First-principles data

We ran r2SCAN with HSE06 band edges on ScGe on Si(111) and found that its electron barrier is 0.249 eV and its hole barrier is 0.870 eV.

We ran r2SCAN+rVV10 with HSE06 band edges on a tetragonal Pd4S(001) contact to c-BN(100) (remark: this method failed a lab check: a barrier's change between two metals on one substrate) and found that its electron barrier is 3.49 eV and its hole barrier is 2.30 eV.

When Fm-3m NiSi2(110) on Fm-3m BaO(100) is calculated with r2SCAN+rVV10 with HSE06 band edges (remark: this method failed a lab check: a barrier's change between two metals on one substrate), the electron barrier is 2.43 eV and the hole barrier is 0.795 eV.

We ran r2SCAN+rVV10 with HSE06 band edges on Fm-3m Cu(100) on Fm-3m NdN(100) (remark: this method failed a lab check: a barrier's change between two metals on one substrate; 4f levels left out) and found that its electron barrier is -0.306 eV and its hole barrier is 0.801 eV.

When P-6m2 TaN(10-10) on I41/a HfGeO4(112) is calculated with r2SCAN+rVV10 with HSE06 band edges (remark: this method failed a lab check: a barrier's change between two metals on one substrate), the electron barrier is 3.13 eV and the hole barrier is 3.11 eV.

When a CsCl-type NdZn(110) contact to cubic AlAs(110) is calculated with r2SCAN+rVV10 with HSE06 band edges (remark: this method failed a lab check: a barrier's change between two metals on one substrate; 4f levels left out), the electron barrier is 0.605 eV and the hole barrier is 1.38 eV.

We ran r2SCAN+rVV10 with HSE06 band edges on a cubic Mo3Ga(111) contact to cubic Ge(111) (remark: this method failed a lab check: a barrier's change between two metals on one substrate) and found that its electron barrier is 0.531 eV and its hole barrier is 0.140 eV.

When a trigonal Zr5Te6(10-10) contact to hexagonal YCuO2(10-10) is calculated with r2SCAN+rVV10 with HSE06 band edges (remark: this method failed a lab check: a barrier's change between two metals on one substrate), the electron barrier is 1.33 eV and the hole barrier is 2.60 eV.

We ran r2SCAN+rVV10 with HSE06 band edges on Zn(0001) bonded to SrF2(111) (fluorite type) and found that its electron barrier is 3.43 eV.

We ran r2SCAN+rVV10 with HSE06 band edges on ML MoSe2 supported on Cu(100) (remark: this method failed a lab check: a barrier's change between two contacts, against spectra) and found that its electron barrier is 0.667 eV and its hole barrier is 1.14 eV.

We ran r2SCAN+rVV10 with HSE06 band edges on a bcc Ta(100) contact to cubic BaSe(100) (remark: this method failed a lab check: a barrier's change between two metals on one substrate) and found that its electron barrier is 0.307 eV and its hole barrier is 2.36 eV.

When a fcc Pt(110) contact to rhombohedral LaAlO3(10-14), fit 2 is calculated with r2SCAN+rVV10 with HSE06 band edges (remark: this method failed a lab check: a barrier's change between two metals on one substrate), the electron barrier is 2.46 eV and the hole barrier is 2.79 eV.